DFT results

crystal; symmetry; system; theory; remark; formation energy [eV/atom]; measured
Pd5Zn2Si; #55; -; PET-OMAD-S (machine-learned potential); -; -0.63; -
Ti3Se; #63; -; r2SCAN+D3(BJ)-ATM; -; -0.75; -
Ta7W; #115; -; PET-OMAD-S (machine-learned potential); -; 0.03; -
CsO4Br; #141; -; HSE06; -; -0.36; -
BeTlCl3; #12; -; PBEsol; -; -1.31; -
Zr2Ti4MoN7; #12; -; HSE06; doubtful: it includes the strain energy of another functional's geometry; -1.56; -
LaTiAlGe2; I-4m2; -; r2SCAN+SOC; doubtful: it includes the strain energy of another functional's geometry; -0.68; -
GaBNP; #12; atomically thin sheet, 1 layer; r2SCAN+D3(BJ)-ATM; -; -0.32; -
Sr4AlGa5; #38; -; PET-OMAD-S (machine-learned potential); -; -0.44; -
ErSeO3Cl; Pnma; -; SevenNet-l3i5 (machine-learned potential); -; -2.06; -
CsSnTe2S; #2; -; r2SCAN; -; -0.72; -
HgZn2S3; #44; -; r2SCAN; -; -0.71; -
La4In3GaO12; #2; -; TM; doubtful: it includes the strain energy of another functional's geometry; -2.70; -
TiMo3; Fm-3m; -; PET-OMat-S (machine-learned potential); -; -0.11; -
Au3Cu; Pm-3m; -; r2SCAN; -; -0.03; Au3Cu (phase not stated): formation enthalpy -16.1 kJ/mol (298 K)
Hf2MoWO10; #6; -; r2SCAN; -; -2.79; -